Calculated properties

1. Nb3Ir (space group Pm-3n), Nb migration by the vacancy mechanism, path: the easiest: r²SCAN on a learned potential's paths migration barrier 0.85 eV
2. InSnF3 (space group Cmc21): DFT-HSE06 calculated electronic band gap of a single layer 2.98 eV
3. Sr2NbN3 (space group C2/c), interstitial N (N_i): r²SCAN with HSE06 band edges (remark: further charges may be stable) transition level (−/3−) above E_v 3.19 eV, transition level (−/3−) below E_c 0.17 eV
4. LaMgGa (10-10) surface (space group P-62m), La termination above Ga: DFT-r2SCAN surface energy σ 1.12 J/m^2
5. tetragonal SrSnO3 (space group I4/mcm), Sn vacancy: r²SCAN with HSE06 band edges transition level (3−/4−) above E_v 1.91 eV, transition level (3−/4−) below E_c 1.57 eV
6. Sr2YInS5 (010) surface (space group Cmc21), S termination above In: DFT-r2SCAN surface energy σ 0.43 J/m^2
7. eta-Ti3N2 (0001) surface, Ti termination above N: DFT-r2SCAN mean in-plane tensile surface stress 0.1 N/m
8. 15R-ZnS, N incorporated on the S sublattice (N_S), at (0, 0, 0.32) on Wyckoff site 3a, growth optimized to form this defect: r²SCAN with HSE06 band edges (remark: further charges may be stable) E_f(q = -1, E_F = E_VBM) 3.17 eV
9. La0.25Fe0.75Pd3 (space group Pm-3m), configurationally random alloy: DFT-r2SCAN average Fe–Pd nearest-neighbor distance 2.76 Å, average La–Pd nearest-neighbor distance 2.89 Å
10. cubic In2O3, Zn–Al complex (Zn_In–Al_In): DFT-r2SCAN (remark: the host may rearrange around Al_In–Zn_In(+1)) donor level (+/0) above E_v 0.14 eV
11. calcite-type AlBO3 (01-12) surface, a half layer of BO termination above O, from the bulk band edges: DFT-r2SCAN ionization energy 8.86 eV
12. Cs6GaSb3 (space group P21/m), (100) surface, ending in Cs over Cs and Cs: r²SCAN+rVV10 surface energy σ 0.29 J/m^2